First-principles data

Calculations on monoclinic Sn5PbO8 (P2/m) with HSE06 (remark: doubtful: it includes the strain energy of another functional's geometry) yield a ΔH_mix relative to Pb3O4 (Pbam) and Sn3O4 (Pbam) of 122.4 meV atom⁻¹.